Calculated properties

When the (10-10) surface of LaAu2In (space group P63/mmc) (12.5 Å film) is calculated with DFT-r2SCAN, the specific surface energy is 1.08 J m⁻². We ran DFT-PBEsol on the neutral Au vacancy (VAu) in Au2Pd9Pt (space group #123) (supercell of 24 atoms) and found that its electronic density of states near the Fermi level (within about 0.4 eV) is 1.503 states/eV per atom. When ordered Al2Te1.5S1.5 (space group #8) is calculated with OFR2 (remark: doubtful: it includes the strain energy of another functional's geometry), the mixing energy relative to Al2S3 and Al2Te3 in the I41md structure is -23.68 meV atom⁻¹. When a neutral Se vacancy (site 8 of 8) in a sheet of Hf4ZrSe8Te2 (30-atom cell, from the pure elements) is calculated with DFT-r2SCAN (remark: doubtful: it includes the strain energy of another functional's geometry), the defect formation enthalpy ΔH_f is 3.72 eV. When the (101) surface of V4Pt5Au (space group P4/mmm) (10.7 Å film) is calculated with PET-OMat-S (machine-learned potential), the specific surface energy is 2.18 J m⁻². We ran DFT-PBEsol on VO2 (space group #63) and found that its E_f is -2.31 eV per atom. Experimentally, V2O4 (P21/c) has a formation enthalpy of -342 kcal/mol, or -2.47 eV/atom (298 K). When neutral La on the Pt site (LaPt) (4-fold site) in Pt3IrLa2Si4 (space group #115) (40-site supercell, all Δμ = 0 relative to the elemental phases) is calculated with MACE-MPA-0 (machine-learned potential), the defect formation enthalpy ΔH_f is 3.41 eV. When an O-on-C substitution (OC) in ZrHfC (space group #156) (on 1 of 9 sublattice sites) is calculated with vdW-DF2 (remark: doubtful: it includes the strain energy of another functional's geometry), the ΔE_sub is -3.55 eV. When Ni4FeZr (space group #216) is calculated with r2SCAN-L, the electronic density of states near the Fermi level (within about 0.4 eV) is 1.067 states/eV per atom, the spin polarization near E_F is -60.47 % and the largest atomic spin magnetic moment is 2.908 μ_B. We ran r2SCAN+SOC on Zr4TaC4 (space group I4/m) and found that its electronic density of states near the Fermi level (within about 0.2 eV) is 0.441 states/eV per atom. When ZnPt2CaSi (space group #129) is calculated with r2SCAN+SOC, the electronic density of states near the Fermi level (within about 0.4 eV) is 0.438 states/eV per atom. We ran DFT-PBEsol on the Co2BaGe2(100) surface (space group #139) (t_film = 4.0 Å) and found that its specific surface energy is 1.30 J m⁻². When a neutral Ru vacancy (site 2 of 2) in Ru4Pt3 (space group I4/mmm) (35-atom cell, Ru-rich) is calculated with PET-OMat-S (machine-learned potential), the defect formation enthalpy ΔH_f is 2.08 eV. When the Al2CoIr(110) surface (space group #123) (t_film = 6.2 Å) is calculated with DFT-r2SCAN, the work function φ is 4.95 eV. When the Al2CuAgTe4(100) surface (space group #121) (t_film = 12.1 Å) is calculated with N12, the E_vac − E_CBM is 4.14 eV. We ran PBEsol+DMFT on Nb4O5 (space group P42/nmc) and found that its maximum PM-phase persistent d-shell moment is 0.090 μ_B, its max. d-shell μ_inst is 1.576 μ_B and its mass enhancement m*/m is 1.144. We ran r2SCAN+rVV10 on a sheet of Sn3O4 (space group P21/c) (2 layers) and found that its average electron effective mass is 0.46 m₀. When a sheet of ZrSn2S2Se4 (space group Cm) (2 layers) is calculated with HSE06+D3 (remark: doubtful), the ionization potential is 6.60 eV. When a Hf-on-vanadium substitution (Hf_V) in V2Cu2MgO8 (space group #12) (on 1 of 4 sublattice sites) is calculated with DFT-PBEsol (remark: not the ground state), the electronic density of states near the Fermi level (within about 0.4 eV) is 0.194 states/eV per atom, the spin polarization near E_F is 45.51 %, the total spin moment per cell is 3 μ_B and the largest atomic spin magnetic moment is 0.512 μ_B. We ran DFT-PBEsol on YPt3As (space group I4mm) and found that its electronic density of states near the Fermi level (within about 0.4 eV) is 0.423 states/eV per atom. When the ordered In0.2Ga0.8P(100) surface (space group #119) (t_film = 3.9 Å) is calculated with DFT-HSE06, the computed energy band gap is 2.45 eV. When a sheet of AuTlBr4 (space group C2/m) (1 layer) is calculated with DFT-HSE06, the computed energy band gap is 1.81 eV. When Cu3FeZr4 (space group #123) is calculated with PET-OMat-S (machine-learned potential), the incompressibility is 116 GPa. When the InRh2Fe(110) surface (space group #225) (t_film = 4.4 Å) is calculated with DFT-HSE06, the work function φ is 4.44 eV. We ran mBEEF on Si substituting for As in FrRb2Ag3As2 (space group R-3m) (1 in 8) and found that its total spin moment per cell is 1 μ_B and its largest atomic spin magnetic moment is 0.164 μ_B. We ran DFT (LDA) on a sheet of InGaSSe (space group P3m1) (2 layers) and found that its E_vac − E_CBM is 5.03 eV. When ZrTiNi4Al2 (space group P4/mmm) is calculated with DFT-PBEsol, the electronic density of states near the Fermi level (within about 0.4 eV) is 0.728 states/eV per atom. We ran DFT-r2SCAN on a neutral interstitial O atom (O_i) in In2Mg7 (space group #162) (supercell of 27 atoms) and found that its electronic density of states near the Fermi level (within about 0.4 eV) is 0.362 states/eV per atom. When a Bi-on-Mo substitution (BiMo) (site 1 of 2) in MoWS3Se (space group #44) (on 1 of 4 sublattice sites) is calculated with rVV10 (remark: doubtful), the total spin moment per cell is 0.249 μ_B and the largest atomic spin magnetic moment is 0.062 μ_B. When neutral Mo on the Te site (MoTe) (site 1 of 3) in MoSTe (space group #156) (supercell of 36 atoms) is calculated with BEEF-vdW (remark: doubtful: the moment doesn't fit the electron count, so bands are partly filled on this k-mesh), the total spin moment per cell is 1.202 μ_B and the largest atomic spin magnetic moment is 0.655 μ_B. We ran DFT-HSE06 on the Bi5InMg6(010) surface (space group #2) (t_film = 6.5 Å) and found that its work function φ is 4.07 eV. When a (100)-cut slab of GaAuCa (about 8 Å thick, orientation given in the ordered crystal's axes, with barium in place of the outermost calcium) is calculated with rev-vdW-DF2, the work function φ is 2.32 eV.